bare (110) surface of NiAl, ordered monolayer of the carboxylic acid C19H38O2 (R-COOH → RCOO* + ½ H2, R = octadecyl), 4.33 molecules per nm², 1 per cell by rev-vdW-DF2 => number of gauche bonds in the tails 0 per cell, mean number of bonds to the surface 2 per molecule, mean bond length from the molecule's O to the surface's Al 1.90 Å